Simulation summary

Crystal  Space group  Method  Density [g/cm³]  Energy above competing phases [meV/atom]  Cohesive energy [eV/atom]  States at Fermi level [per eV per atom]
CeFe4Al8  I4/mmm  DFT (r2SCAN)  4.99  -29  4.31  0.53
BaMg6Hg2  P4/mmm  DFT (r2SCAN)  4.88  26  1.70  0.48